DFT results

Compound & Case & Functional & Remark & Binding energy against the free atom (positive if bound) [eV] \\
\hline
Au/Al(111) (single adatom) & unreacted with the surface & RPBE & the same calculation in r2SCAN+rVV10 missed its lab check & 2.88 \\
a single Ni adatom on hydroxylated α-Al2O3(0001), with 15.3 bridging OH per nm² & unreacted with the surface & r²SCAN+rVV10 & this method missed its lab check & 1.21 \\
Ir/Si(100)-p(2×2) (single adatom, clean surface with buckled dimers) & reactive adsorption included & r²SCAN+rVV10 & this method missed its lab check; an atom lies within the surface; it reacts with the surface, and a lower structure may well be missing & 6.35 \\
single W adatom on α-cristobalite SiO2(101) with 4.9 F per nm² & unreacted with the surface & rev-vdW-DF2 & the same calculation in r2SCAN+rVV10 missed its lab check; rests on an intact structure that is metastable against reacting with the surface & 0.22 \\